First-principles data

formula  case  theory  remark  result
amorphous In-Zn-O with In:Zn = 1:1  In atom (neighbours O at 2.14, 2.15, 2.21, 2.24, 2.28 and 2.31 Å; nearest metal Zn at 3.14 Å; 2.59 Å from the defect) at interstitial H (charge +1; as a hydroxyl; nearest metals Zn at 2.5 Å, In at 2.6 Å, In at 2.6 Å, Zn at 2.6 Å and Zn at 2.9 Å)  HSE06 on r2SCAN geometries  such values missed their lab check, which had only other elements; a learned potential made the glass; includes a lasting rearrangement of the glass; the sign means little, as η is near 1  ¹¹⁵In nuclear quadrupole coupling constant (C_Q) 181 MHz; EFG asymmetry parameter η 0.93
the gas-phase dissociative electron attachment e⁻ + CHFBr → CFBr⁻ + H  -  ωB97M-V//ωB97X-D3(BJ)  not checked against measurements  thermodynamic threshold (T = 0 K) 1.94 eV
acid ionization [AsO(OH)3](aq) ⇌ H⁺(aq) + [AsO2(OH)2]⁻(aq)  -  PBE0-D3(BJ)/SMD//B3LYP-D4 with 12 explicit outer waters  the same calculation in ωB97M-V/SMD missed its lab check; the method's mean absolute error on like measurements is 2.2 log units  acidity constant pK_a at 25 °C 2.8
adsorbate-free anatase TiO2(101)  etch step *OH + *OH → *O + H2O(g) (H2O forming from OH and a neighbouring OH; once the site has reacted with 2 HF), 1.16 nm² surface cell  HSE06-D3(BJ)//r2SCAN+rVV10  not checked against measurements; the initial surface may have a lower form  barrier height 0.72 eV; reverse reaction barrier with the products still adsorbed 0.38 eV
gaseous B(allyl)Cl  name: (allyl)chloroboron  ωB97M-V//ωB97X-D3(BJ)  not checked against measurements  AEA 1.56 eV
clean Rh(111) surface  surface Rh atom (bonded to 9 Rh, and to Cl of the adsorbate; level with the adsorbate-free surface's top heavy atom; one of 3 alike) beside adsorbed atomic Cl, at a coverage of 1.01/nm²  r2SCAN on r2SCAN+rVV10 geometries  -  net Bader charge of the rhodium atom in the ground state 0.07 e; q_Bader(Rh) with the core hole (hole charge included) -0.06 e
non-crystalline In–Ga–Zn oxide with [In]:[Ga]:[Zn] = 5:1:6  Zn atom (bonded to 4 O; 2.85 Å from the defect) at interstitial H (charge -1; as a hydroxyl; nearest metals Zn at 2.3 Å, Zn at 2.4 Å, Zn at 2.8 Å, Zn at 2.8 Å and In at 2.8 Å)  HSE06 on r2SCAN geometries  such values missed their lab check; a learned potential made the glass; it may ionize in a larger cell; metals trap two of the electrons, and in HSE06 such forms are almost never as stable as charge +1; includes a lasting rearrangement of the glass  ⁶⁷Zn C_Q -21.0 MHz
wurtzite AlN with a nitrogen vacancy at a 180° domain wall on the (21-30) plane  IDB* with kinks every 2½ cells, wall stepping by motion of these kinks, +4% biaxial strain perpendicular to the polar axis, charge state +1, one defect per 83 Å² of wall area  LDA on r2SCAN+rVV10 geometries  not checked against measurements; uncorrected for its images' field, which can attract the wall  energy barrier for the domain wall to step through the defect in the easier direction 0.313 eV; harder-direction activation barrier for a domain-wall step across the defect 0.315 eV; overall migration barrier of the domain wall past the defect in the easier direction 0.747 eV; highest overall energy barrier for domain-wall motion past the defect in the harder direction 0.761 eV